First-principles data

Crystal, Space group, Case, Theory, Result
Si4N4SO, Cm, -, DD-r2SCANH, calculated energy band gap 7.11 eV
AlNbO4, Fd-3m, -, DFT-HSE06, density ρ 4.201 g/cm3; avg. NN distance rNN 1.787 Å; lattice parameter a 8.347 Å; mean separation ⟨d⟩ between niobium and its 4 closest neighbors 1.838 Å
HfZrCSe, P-6m2, -, DFT-PBEsol, D(E) averaged from about 0.4 eV below to about 0.4 eV above EF 0.213 states/eV per atom
Mg2Cd2Hg2S4TeSe, Cm, 1 + 1 superlattice, DFT-PBEsol, volume 26.3 Å3/atom